Simulation summary

DFT (PBEsol) run on Mg₃S₂Se (space group No. 71), arsenic on the sulfur site, substituted fraction x = 1/18 finished: theoretical widest gap near the Fermi level = 1.623 eV, theoretical gap between filled and empty levels = 0.000 eV
hybrid DFT (HSE06) run on InPd₄Sr (space group No. 216) finished: formation energy = -0.62 eV per atom
PET-OMAD-S (machine-learned potential) run on Mo3WPt4 (space group Fmm2) finished: shear modulus (Hill average) = 142.9 GPa, Young's modulus (Hill average) = 368.9 GPa, highest zone-centre vibration of the computed cell = 222.1 cm⁻¹, energy of mixing from MoPt and WPt in the Pmma structure = -2.425 meV/atom, Poisson's ratio (Hill average) = 0.290, longitudinal speed of sound in a polycrystal = 5.267 km/s
DFT (r2SCAN) run on Ti₅As₃ (space group No. 193) finished: lattice constant a = 7.518 Å, lattice constant c = 5.171 Å